DFT results

sodalite-type tetracalcium trialuminate (temperature: 300, mass of: Ca, mass: 137.0) was studied in Boltzmann equation in r2SCAN, with Ca's mass set to 137, where its mean fractional linewidth ⟨Γ/ω⟩ at T = 300 K from the phonon BTE (r2SCAN, one element assigned a different mass) equals 1.42 % and its four-phonon contribution to the total scattering rate of heat-carrying phonons at 300 K with one element's mass modified (BTE, r2SCAN) equals 6.7 %. La2SnTe (I41/amd) (temperature: 300, mass of: Te, mass: 300.0) was studied in Boltzmann equation in r2SCAN, with Te's mass set to 300, where its mean fractional linewidth ⟨Γ/ω⟩ at T = 300 K from the phonon BTE (r2SCAN, one element assigned a different mass) equals 0.56 %, its relative coherence contribution to the lattice thermal conductivity at 300 K (BTE, r2SCAN, one element's mass changed) equals 1.96 %, its four-phonon contribution to the total scattering rate of heat-carrying phonons at 300 K with one element's mass modified (BTE, r2SCAN) equals 11.5 % and its phonon mean free path at 50% cumulative lattice thermal conductivity at 300 K (BTE, r2SCAN, one element's mass changed) equals 44.8 nm. PdS (P42/mmc) (temperature: 300, mass of: S, mass: 79.0) was studied in Boltzmann equation in r2SCAN, with S's mass set to 79, where its mean fractional linewidth ⟨Γ/ω⟩ at T = 300 K from the phonon BTE (r2SCAN, one element assigned a different mass) equals 0.46 %, its relative coherence contribution to the lattice thermal conductivity at 300 K (BTE, r2SCAN, one element's mass changed) equals 0.29 %, its four-phonon contribution to the total scattering rate of heat-carrying phonons at 300 K with one element's mass modified (BTE, r2SCAN) equals 8.8 % and its phonon mean free path at 50% cumulative lattice thermal conductivity at 300 K (BTE, r2SCAN, one element's mass changed) equals 93.8 nm. HgSnAs2 (I-42d) (temperature: 300, grain: 20, mass of: Hg, mass: 112.4) was studied in Boltzmann equation in r2SCAN+rVV10, with Hg's mass set to 112.4, where its mean fractional linewidth ⟨Γ/ω⟩ at T = 300 K from the phonon BTE (r2SCAN, one element assigned a different mass) equals 2.92 %, its relative coherence contribution to the lattice thermal conductivity at 300 K (BTE, r2SCAN, one element's mass changed) equals 7.31 %, its four-phonon contribution to the total scattering rate of heat-carrying phonons at 300 K with one element's mass modified (BTE, r2SCAN) equals 38.4 % and its phonon mean free path at 50% cumulative lattice thermal conductivity at 300 K (BTE, r2SCAN, one element's mass changed) equals 12.8 nm.